monoclinic HfO₂, W_Hf–Ba_Hf complex, global-minimum configuration found for each charge state by DD-r2SCAN (remark: not checked against measurements) → lowest eigenvalue of the elastic dipole tensor in charge state 0 (positive for lattice expansion) 11.2 eV, median of the three elastic dipole tensor eigenvalues for the defect with charge 0 (positive when the crystal tends to expand) 22.8 eV, highest principal component of the elastic dipole tensor, P_max (charge state 0, positive for expansion of the host) 34.1 eV
gallium interstitial close to the amorphous Al₂O₃/amorphous InGaZn₄O₇ interface, 0.2 Å past interface 1 into the amorphous Al₂O₃, for q = +3 bound to 4 O, for q = +1 bound to 3 O + 2 Zn by r²SCAN (remark: one site in one model; one charge is only metastable; includes a wider rearrangement of the stack; the defect moves or rebonds away from this site; not converged with the cell's size; its depth differs with its charge; the same calculation in HSE06 missed its lab check) → E_t − E_v (+3/+2), a-InGaZn₄O₇ 2.13 eV, E_t − E_v (+3/+1), a-InGaZn₄O₇ 1.66 eV
Cu at the Σ3(112)[11̄0] symmetric tilt GB in fcc Rh, sitting substitutionally on Rh positions, solute excess counted as 2.83 solute atoms per nm² by LAK + Landauer transport (remark: the same calculation in r2SCAN missed its lab check on pure metals' clean boundaries; may not be converged) → ΔRA relative to the clean boundary 0.081 fΩ m², resistance-area product 0.428 fΩ m², mean probability of electron backscattering at the interface 49.9 %, area-normalized Landauer conductance 1.166 ×10¹⁵ S/m²
substitutional F on the O site in amorphous Ga-Zn-O (Ga:Zn = 2:1), O site, first coordination shell in the undefected structure: 2 Ga (1.83, 1.84 Å) + 1 Zn (2.02 Å) by r²SCAN (remark: a learned potential made the glass; not checked against measurements; one site in one model) → energy of the oxygen vacancy filling reaction with half a molecule of F₂ (defect charge 0 unfilled and +1 filled, Fermi level at the conduction band minimum, negative if favoured) -4.31 eV, energy of the oxygen vacancy filling reaction with half a molecule of F₂ (defect charge +2 unfilled and +1 filled, Fermi level at the conduction band minimum, negative if favoured) -5.19 eV
amorphous In-Ga-Zn-O (In:Ga:Zn = 1:4:1), O atom (bonded to 2 Ga and 1 Zn; 3.42 Å from the defect) at an O vacancy holding two H (charge 0; as two H on metals; the missing O was bonded to 2 Ga and 1 Zn; nearest metals Ga at 1.8 Å, Ga at 2.4 Å, Zn at 2.6 Å, Ga at 3.0 Å and Ga at 3.6 Å) by LAK on r2SCAN geometries (remark: such values missed their lab check; a learned potential made the glass; includes a lasting rearrangement of the glass) → ¹⁷O quadrupolar coupling constant C_Q 4.77 MHz
Ga₂O₃ with an amorphous structure, Ga atom (bonded to 4 O; 3.97 Å from the defect) at interstitial H (charge -1; as a hydroxyl; nearest metals Ga at 2.4 Å, Ga at 2.6 Å, Ga at 3.0 Å, Ga at 3.4 Å and Ga at 3.4 Å) by r²SCAN (remark: such values missed their lab check; a learned potential made the glass; metals trap two of the electrons; includes a lasting rearrangement of the glass) → C_Q(⁷¹Ga) -9.4 MHz, quadrupolar asymmetry parameter η_Q 0.84
amorphous InGaZnO4 of low density (5.24 g/cm³), O atom (of a hydroxyl; neighbours Ga at 1.96 Å (which has 4 O), Zn at 2.04 Å (5 O), In at 2.52 Å (6 O); H at 0.984 Å; 0.98 Å from the defect) at interstitial H (charge +1; as a hydroxyl; nearest metals Ga at 2.4 Å, Zn at 2.5 Å, In at 2.9 Å, Zn at 2.9 Å and Zn at 3.0 Å), 1 eV broadening, energy scale calibrated to ZnO's measured peak by r2SCAN with a full core hole (remark: not checked against measurements; a learned potential made the glass; includes a lasting rearrangement of the glass) → O K-edge peak absorption cross section (single peak) 1.60 Mb
cubic Y₂O₃ (Ia3̄, cubic), N_O–F_O complex, charge +1, spin 1/2, about C1 symmetry, nucleus: Y with 4 O at 2.16 to 2.30 Å, 1 N at 2.31 Å and 1 F at 2.53 Å, 2.31 Å from the atom with the most spin by r2SCAN on HSE06 geometries (remark: the isotropic part lacks core polarization) → isotropic HFCC of ⁸⁹Y 9.13 MHz, axial component b of the ⁸⁹Y hyperfine tensor (where A∥ = a + 2b) -0.17 MHz
interstitial H in amorphous Sn-Zn oxide (Sn:Zn = 2:1), mean over sites, Fermi level at the conduction band minimum, against ½H2 by HSE06 (relaxed in HSE06) (remark: a learned potential made the glass; not checked against measurements; some of its traps are shallow in r2SCAN, and may ionise in a larger cell) → formation energy in charge state -1 0.40 eV
amorphous In-Ga-Zn-O (In:Ga:Zn = 1:3:6), O atom (bonded to 5 Zn; 2.90 Å from the defect) at an O vacancy (charge 0; the missing O was bonded to 1 Ga and 3 Zn; nearest metals Zn at 1.5 Å, Ga at 1.6 Å, Zn at 2.0 Å, Zn at 2.7 Å and Zn at 3.5 Å) by HSE06 on r2SCAN geometries (remark: such values missed their lab check; a learned potential made the glass) → ¹⁷O quadrupolar coupling constant C_Q 3.85 MHz
wurtzite GaN (P63mc), Mn on Ga's site next to Si on Ga's site, charge 0, spin 5/2, about Cs symmetry, nucleus: Ga with 4 N at 1.90 to 2.03 Å, 3.17 Å from the atom with the most spin, mean of 2 alike by DD-PBE0 on HSE06 geometries → nuclear quadrupole coupling constant (NQCC) of gallium-69 17.0 MHz, atomic spin population (Voronoi partitioning) 0.008 electrons
a free-standing (010) film of 6 cation layers cut from polar orthorhombic (Pca21) Hf0.5Zr0.5O2, polar axis c, Hf and Zr in alternate planes, with 1 HF taken up on each face per 27 Å² cell by HSE06 on r2SCAN+rVV10 geometries (remark: not checked against measurements; the bare film is only metastable; sensitive to the arrangement of H) → ionization potential change ΔI compared with the bare slab (bulk valence band top to vacuum level, both faces averaged) 0.48 eV
β-Si3N4 (P63/m), Ti on Si's site next to a vacancy of N, on the N site with 3 Si neighbours at a mean 1.74 Å, net spin 0 μB at charge -1 and 1 μB at charge -2, in a metastable form at charge -1 by DD-r2SCAN (remark: such values missed their lab check) → Franck–Condon shift d_FC in charge state -1, from the geometry of charge state -2 0.64 eV, Huang–Rhys factor on the q = -1 potential energy surface, starting from the q = -2 structure 8.2, effective mode energy in charge state -1, one-dimensional -1/-2 configuration coordinate 65 meV, Franck–Condon shift d_FC in charge state -2, from the geometry of charge state -1 0.63 eV, Huang–Rhys factor on the q = -2 potential energy surface, starting from the q = -1 structure 8.3, effective mode energy in charge state -2, one-dimensional -1/-2 configuration coordinate 63 meV
diamond(100)-(2×1), with one H on each dimer atom, after replacing 1.0 H per nm² by Br, periodic surface cell, 1.01 nm² in area by r2SCAN+rVV10 → mean Bader charge before modification of surface C bonded to 1 Br of the added atoms 0.01 e, q_C from Bader analysis, averaged over surface C with 1 bonded added Br, after modification -0.02 e, initial mean bond distance to back-bonded C neighbors, intact bonds, for surface C that takes up 1 added Br 1.566 Å, mean C–C back-bond length after modification, intact back bonds of surface C bonded to 1 added Br 1.564 Å
a-Al₂O₃ with OH coverage of 7.2 nm⁻², surface Al atom (bonded to 5 O, and to O of the adsorbate; 1.9 Å below the adsorbate-free surface's top heavy atom) beside intact adsorbed Si(OEt)4, adsorbate coverage of 0.45 per nm² by PBEsol ΔSCF on r2SCAN+rVV10 geometries (remark: its lab check passed, but had no case like this; one small patch, and a learned potential made the glass; the surface is metastable, as it has a lower form; its calibration, in a metal, may not carry over) → binding energy E_b of the aluminum 2p3/2 level with respect to the vacuum level of the surface without adsorbates (calibrated to one measured line) 79.67 eV
ScAl (Pm-3m), Cu migration by the vacancy mechanism, on Al's site, paired with a vacancy of Al by r²SCAN (remark: this method missed its lab check; the whole cell distorts, so it may depend on the cell's size) → activation energy for diffusion with a frozen-in vacancy concentration 2.70 eV
amorphous indium-gallium oxide (1:1 In:Ga), O atom (bonded to 1 In and 2 Ga; 3.92 Å from the defect) at interstitial H (charge -1; as a hydroxyl; nearest metals Ga at 2.3 Å, Ga at 2.5 Å, In at 2.6 Å, Ga at 2.6 Å and In at 2.9 Å) by r²SCAN (remark: such values missed their lab check; a learned potential made the glass; metals trap two of the electrons, and in HSE06 such forms are almost never as stable as charge +1; includes a lasting rearrangement of the glass) → ¹⁷O quadrupolar coupling constant C_Q 2.97 MHz, quadrupolar asymmetry parameter η_Q 0.56
zero-bias junction of FE Hf₀.₅Zr₀.₅O₂(001) (Pca2_1) with W-terminated WN(0001) on both sides, idealized single-domain stack with sharp interfaces, ordered alloy film of 8 cation planes, its in-plane lattice imposed on WN (NiAs prototype), polarization taken as the change from cubic fluorite by PBEsol in Quantum ESPRESSO on r2SCAN+rVV10 geometries (remark: not checked against measurements; the electrode is strained by up to 7.2%; sensitive to spin) → normal component of the electric field within the film (negative if directed against the polarisation) 0.8 MV/cm
AlH2(dmap) adsorbed on Al-terminated Ni2Al3(10-11), dmap: 1-dimethylamino-2-propoxide by rev-vdW-DF2 → intra-adsorbate C–O bond length 1.43 Å, intra-adsorbate Al–N bond length 2.09 Å, largest C-N bond length inside the adsorbate 1.49 Å, largest Al-H bond length inside the adsorbate 1.78 Å
cubic Ag (Fm3̄m, cubic), He interstitial at the 1/2⟨110⟩ edge dislocation, slip vector 1/2⟨110⟩ on (111), line sense along ⟨112⟩, one defect per 9.9 Å of dislocation length by PBEsol → He nearest-neighbour distance at the dislocation core 2.12 Å, Löwdin atomic charge of He at the dislocation core 0.04 e, separation between the most favourable binding site and the centre of the dislocation core 5.6 Å, excess Voronoi volume of its most stable site in the clean dislocation core 3.8 %
lone rhenium atom on a free-standing one-layer InSe membrane with one missing Se atom in the top face, landing site when arriving from above by r2SCAN+rVV10 (remark: this method missed its lab check) → signed height from the midplane of the layer, positive above 2.70 Å
4H-SiC, Mg_Si–C_Si complex, 4H polytype, charge -1, spin 1/2, on the quasi-cubic site of Si and the quasi-cubic site of Si, about C1 symmetry, nucleus: C with 4 C at 1.57 to 1.67 Å, part of the defect, 1.57 Å from the atom with the most spin by r2SCAN on HSE06 geometries (remark: in a test radical the isotropic part was over 25% off the all-electron value) → carbon-13 contact hyperfine coupling -17.3 MHz, axial component b of the carbon-13 hyperfine tensor (A∥ = a + 2b) 1.34 MHz
amorphous-phase SrTiO₃, reaction Sr-O + H2 → Sr-H + H-O of one molecule with one Sr-O bond, single typical site, bond length 2.36 Å, first shell of target Sr: 8 O, of leaving O: 1 Ti and 3 Sr, angles to the bond at O: 102°, 110°, 118° by r2SCAN+rVV10 (remark: barely checked against measurements; a learned potential made the glass; other bonds change too; probably about 0.2 eV too low, to judge by coupled cluster on molecules; the search is unsure in glasses with a metal; reducing the cations instead may be far more favourable; includes the molecule's move from another atom, where it may react more easily; the attacked bond doesn't fully break) → E_TS − E(lowest state of the molecule beside the bond) 1.63 eV
trigonal W₂C (P3̄1m, trigonal), Au_W center, element-rich limits at μ_i = μ_i(pure element) or where a vacancy formation energy reaches zero, other compounds neglected by RPBE on r2SCAN geometries (remark: not checked against measurements) → solution energy of Au under W-rich conditions, relative to bulk Au 2.60 eV, solution energy of Au under C-rich conditions, relative to bulk Au 2.55 eV
tetragonal FePd(001) surface (P4/mmm, tetragonal), L10, slab 18.6 Å, cell 1×1, relaxed, d = 1.86 Å at the cut, Fe- and Pd-terminated faces, outermost Fe of the Fe face by PBEsol → out-of-plane displacement Δz from the bulk site (positive outward) -0.03 Å, in-plane displacement from the bulk position 0.00 Å, Bader effective charge Q 0.25 e, shortest iron-palladium distance 2.621 Å, atomic magnetic moment 2.96 Bohr magnetons
five-coordinate site of CrF₃(011̄2), reaction Cr* + 3 F* + 3 CH4(g) → Cr vacancy + Cr(CH3)3(g) + 3 HF(g) at a top Cr atom (originally bonded to 5 F), periodic surface cell, 1.27 nm² in area by RPBE//r2SCAN+rVV10 (remark: r2SCAN+rVV10 missed its lab check on which materials etch; includes a rearrangement of the surface; its electronic state is in doubt) → ΔE_rxn per atom removed (overall reaction) 8.05 eV
rutile GeO₂, Sr_Ge center by r2SCAN with HSE06 band edges + a polaron self-interaction correction (remark: such peaks were too low in GaN) → peak emission energy E_em for electron capture at charge -1 (if radiative) 0.78 eV
3C-SiC (space group F-43m) doped with 1.5×10²¹ cm⁻³ Mg occupying 3.12% of the C sites, regular array of uncharged dopant atoms, r2SCAN-optimized cell of the undoped host, site point group 3m, spin-orbit effects omitted by r²SCAN (remark: not checked against measurements; another form is close in energy, and other methods may prefer it) → calculated average position of the impurity-derived gap band with respect to the valence band top 1.44 eV, calculated minimum energy E_min of the impurity-derived gap states (vs. VBM) 1.19 eV, calculated energy above the VBM of the top of the impurity band in the bandgap 1.65 eV, filling factor of the impurity band within the energy gap 100 %, Mg contribution to the impurity band in the band gap 4 %, weight of the in-gap impurity band on the neighbors of Mg 40 %
cubic TaC (Fm3̄m, cubic), pure shear stress on the (110) plane in the [11̄0] direction by RPBE (remark: not checked against measurements; in r2SCAN an instability sets in before the peak) → engineering shear strain γ at the ideal shear strength 19.4 %
Mo(CH2CHCH2)Cp(CO)2 adsorbed on Mo(321) precovered with 10.8 O per nm², slab area 1.67 × 10⁻¹⁴ cm² per cell by rev-vdW-DF2 (remark: an adsorbed state may be short-lived; it may split as it lands) → Bader net charge Q_ads 0.09 e, adsorption-induced work function change -0.54 eV, ω_max of the adsorbate (harmonic) 3160 cm^-1
amorphous In-Ga-Zn-O (In:Ga:Zn = 3:1:2), O atom (bonded to 3 In and 1 Zn; 3.37 Å from the defect) at an O vacancy (charge 0; the missing O was bonded to 1 In and 2 Zn; nearest metals Zn at 1.7 Å, Zn at 1.8 Å, In at 1.8 Å, In at 3.2 Å and Ga at 3.5 Å) by LAK on r2SCAN geometries (remark: such values missed their lab check; a learned potential made the glass) → ¹⁷O quadrupolar coupling constant C_Q 1.71 MHz
clean (111) surface of copper, band of the Mo-C stretch of C bonded to Mo and O (one mode per cell) at the reacting site after the step Mo(CO)6 → Mo(CO)5* + CO*, computational cell 0.9 nm² in area by rev-vdW-DF2 (remark: such values missed their lab check in r2SCAN+rVV10; the product may have lower forms) → harmonic frequency 396 cm^-1